DFT results

Formula & Space group & Case & Method & Remark & Result \\
\hline
indium arsenide & F-43m & under [100] uniaxial tensile stress & r2SCAN meta-GGA & - & true stress at 1% elongation 0.52 GPa; true stress at 2.5% elongation 1.34 GPa; true stress at 5% elongation 2.80 GPa; true stress at 7.5% elongation 4.33 GPa; true stress at 10% elongation 5.93 GPa; true stress at 12.5% elongation 7.55 GPa \\
Si & Fd-3m & under a constant hydrostatic pressure of 8 GPa, in tension along [111], other stresses relaxed, stress and strain counted from the hydrostatic state & DFT (PBEsol) & - & true stress at 1% elongation 1.92 GPa; true stress at 2.5% elongation 4.77 GPa; true stress at 5% elongation 9.46 GPa; true stress at 7.5% elongation 13.8 GPa; true stress at 10% elongation 17.9 GPa; true stress at 12.5% elongation 21.5 GPa \\
tantalum nitride & P-6m2 & WC-type, [2-1-10] tension under a constant hydrostatic pressure of 4 GPa, other stress components relaxed, stress and strain relative to the hydrostatic state & RPBE & - & true stress at 1% elongation 5.35 GPa; true stress at 2.5% elongation 13.0 GPa; true stress at 5% elongation 24.6 GPa; true stress at 7.5% elongation 34.0 GPa; true stress at 10% elongation 42.0 GPa; true stress at 12.5% elongation 48.4 GPa \\
silicon nitride & P6_3/m & β-Si3N4 type, [10-11] tension, other stress components relaxed & DFT (PBEsol) & - & true stress at 15% elongation 45.0 GPa; true stress at 17.5% elongation 51.0 GPa; true stress at 20% elongation 56.0 GPa; true stress at 22.5% elongation 59.8 GPa; true stress at 25% elongation 61.6 GPa \\
SiC & F-43m & in tension along [110], other stresses relaxed & DFT (PBEsol) & - & true stress at 15% elongation 44.4 GPa; true stress at 17.5% elongation 47.6 GPa; true stress at 20% elongation 49.7 GPa; true stress at 22.5% elongation 51.1 GPa; true stress at 25% elongation 52.1 GPa; true stress at 27.5% elongation 52.8 GPa \\
molybdenum & Im-3m & under [210] uniaxial tensile stress & RPBE & - & true stress at 12.5% elongation 23.8 GPa; true stress at 15% elongation 23.2 GPa \\
carbon & Fd-3m & tensile axis [100], superimposed isotropic tension held at 2 GPa, remaining stresses relaxed, with the hydrostatically expanded crystal as the stress and strain reference & r2SCAN meta-GGA & - & true stress at 15% elongation 135.6 GPa; true stress at 17.5% elongation 151.5 GPa; true stress at 20% elongation 165.5 GPa; true stress at 22.5% elongation 177.6 GPa; true stress at 25% elongation 187.7 GPa; true stress at 27.5% elongation 195.8 GPa \\
aluminum nitride & P6_3mc & ordered alloy with Mg substituting for 1 of 8 Al atoms, hexagonal wurtzite, P3m1-symmetric Al7MgN8 cell with no net charge, stretched along [0001], free of lateral and shear stress & r2SCAN meta-GGA & - & true stress at 1% elongation 2.72 GPa; true stress at 2.5% elongation 7.19 GPa; true stress at 5% elongation 15.1 GPa; true stress at 7.5% elongation 23.0 GPa; true stress at 10% elongation 30.1 GPa; true stress at 12.5% elongation 35.8 GPa \\
platinum dialuminide & Fm-3m & fluorite lattice, pulled along [110], free to deform laterally and in shear & RPBE & past the first instability in r2SCAN & true stress at 20% elongation 20.9 GPa; true stress at 21.2% elongation 21.0 GPa; true stress at 21.9% elongation 20.9 GPa; true stress at 22.5% elongation 14.2 GPa \\
indium phosphide & F-43m & tensile axis [100], superimposed isotropic tension held at 2 GPa, remaining stresses relaxed, with the hydrostatically expanded crystal as the stress and strain reference & RPBE & - & true stress at 1% elongation 0.54 GPa; true stress at 2.5% elongation 1.38 GPa; true stress at 5% elongation 2.82 GPa; true stress at 7.5% elongation 4.30 GPa; true stress at 10% elongation 5.78 GPa; true stress at 12.5% elongation 7.22 GPa \\
iridium & Fm-3m & tensile axis [100], superimposed isotropic tension held at 2 GPa, remaining stresses relaxed, with the hydrostatically expanded crystal as the stress and strain reference & r2SCAN meta-GGA & past the first instability in r2SCAN & true stress at 27.5% elongation 49.5 GPa; true stress at 30% elongation 48.5 GPa \\
ruthenium monosilicide & Pm-3m & under [111] uniaxial tensile stress & RPBE & past the first instability in r2SCAN & true stress at 25% elongation 18.4 GPa; true stress at 27.5% elongation 18.5 GPa; true stress at 30% elongation 18.5 GPa; true stress at 32.5% elongation 18.5 GPa; true stress at 35% elongation 18.4 GPa; true stress at 37.5% elongation 18.4 GPa \\
molybdenum disilicide & I4/mmm & C11b-type, [110] tensile loading, transverse and shear stresses relaxed & DFT (PBEsol) & past the first instability in r2SCAN & true stress at 27.5% elongation 40.4 GPa \\
tungsten & Im-3m & under [110] uniaxial tensile stress & RPBE & past the first instability in r2SCAN & true stress at 22.5% elongation 46.7 GPa; true stress at 25% elongation 47.6 GPa; true stress at 27.5% elongation 48.0 GPa; true stress at 30% elongation 47.9 GPa; true stress at 32.5% elongation 47.3 GPa; true stress at 35% elongation 46.2 GPa \\
copper & Fm-3m & tensile axis [100], superimposed isotropic tension held at 2 GPa, remaining stresses relaxed, with the hydrostatically expanded crystal as the stress and strain reference & RPBE & - & true stress at 1% elongation 0.67 GPa; true stress at 2.5% elongation 1.78 GPa; true stress at 5% elongation 3.78 GPa; true stress at 7.5% elongation 5.92 GPa; true stress at 10% elongation 8.05 GPa \\
cobalt disilicide & Fm-3m & cubic fluorite, constant equitriaxial tension of 2 GPa plus stretching along [100], other σ components relaxed, Δσ and Δε taken from the equitriaxial state & RPBE & past the first instability in r2SCAN & true stress at 15% elongation 12.4 GPa; true stress at 17.5% elongation 14.0 GPa; true stress at 20% elongation 15.9 GPa; true stress at 22.5% elongation 18.3 GPa; true stress at 25% elongation 20.6 GPa; true stress at 27.5% elongation 22.8 GPa \\
rhodium & Fm-3m & tensile axis [111], superimposed isotropic tension held at 2 GPa, remaining stresses relaxed, with the hydrostatically expanded crystal as the stress and strain reference & RPBE & past the first instability in r2SCAN & true stress at 25% elongation 31.6 GPa \\
Al & Fm-3m & under a constant hydrostatic tension of 2 GPa, in tension along [111], other stresses relaxed, stress and strain counted from the hydrostatic state & RPBE & - & true stress at 1% elongation 0.70 GPa; true stress at 2.5% elongation 1.70 GPa; true stress at 5% elongation 3.16 GPa; true stress at 7.5% elongation 4.40 GPa; true stress at 10% elongation 5.44 GPa; true stress at 12.5% elongation 6.31 GPa \\
gallium oxide & C2/m & β-Ga2O3 structure, b < c < a, β = 104°, uniaxial tensile stress along [001] & DFT (PBEsol) & - & true stress at 1% elongation 2.07 GPa; true stress at 2.5% elongation 5.18 GPa; true stress at 5% elongation 9.77 GPa; true stress at 6.2% elongation 11.5 GPa; true stress at 6.6% elongation 11.9 GPa; true stress at 7.1% elongation 12.2 GPa \\
Ge & Fd-3m & under a constant hydrostatic pressure of 4 GPa, in tension along [111], other stresses relaxed, stress and strain counted from the hydrostatic state & DFT (PBEsol) & - & true stress at 15% elongation 16.1 GPa; true stress at 17.5% elongation 16.8 GPa; true stress at 20% elongation 16.9 GPa; true stress at 22.5% elongation 16.7 GPa; true stress at 25% elongation 16.3 GPa \\
tantalum & Im-3m & under [221] uniaxial tensile stress & DFT (PBEsol) & - & true stress at 1% elongation 1.98 GPa; true stress at 2.5% elongation 4.76 GPa; true stress at 5% elongation 8.92 GPa; true stress at 7.5% elongation 11.4 GPa; true stress at 10% elongation 13.1 GPa; true stress at 12.5% elongation 15.4 GPa \\
gallium arsenide & F-43m & tensile axis [100], superimposed isotropic tension held at 2 GPa, remaining stresses relaxed, with the hydrostatically expanded crystal as the stress and strain reference & r2SCAN meta-GGA & - & true stress at 30% elongation 18.8 GPa; true stress at 32.5% elongation 19.0 GPa; true stress at 35% elongation 18.7 GPa; true stress at 37.5% elongation 18.2 GPa \\
tungsten carbide & P-6m2 & WC-type phase, stretched in the [10-10] direction under uniaxial stress conditions & RPBE & - & true stress at 1% elongation 5.83 GPa; true stress at 2.5% elongation 14.3 GPa; true stress at 5% elongation 27.0 GPa; true stress at 7.5% elongation 38.3 GPa; true stress at 10% elongation 48.1 GPa; true stress at 12.5% elongation 56.1 GPa \\
silica & P3_121 & α-quartz structure, uniaxial tension along [10-11], all other stress components relaxed & DFT (PBEsol) & the indices depend on the axes' setting, which may be turned 180° about c from the usual one & true stress at 1% elongation 0.63 GPa; true stress at 2.5% elongation 1.52 GPa; true stress at 5% elongation 3.14 GPa; true stress at 7.5% elongation 5.72 GPa; true stress at 8.8% elongation 7.82 GPa; true stress at 10% elongation 10.1 GPa \\